In4NP2Sb (Pmm2) was studied in GGA-PBEsol, where its volume equals 24.5 Å³ per atom.
LuCuSn2 (P4/nmm) was studied in HISS+SOC (remark: doubtful), where its density of states within about 0.2 eV of the Fermi level equals 0.308 states/eV per atom.
Within r²SCAN, ScTi2B6 (P6/mmm) is found to have a density of 4.220 g/cm³, a mean distance to the nearest neighbour of 1.981 Å, a lattice constant a of 5.295 Å, a lattice constant c of 6.662 Å and a mean distance from the Ti site to its 12 nearest neighbours of 2.405 Å.
Sc3AlO (Pm-3m) (-1.5% biaxial strain in the (111) plane) was studied in r2SCAN-L, where its density of states within about 0.2 eV of the Fermi level equals 0.659 states/eV per atom, its energy relative to the unstrained cell equals 6.230 meV/atom and its mean in-plane stress, positive in tension equals -3.637 GPa.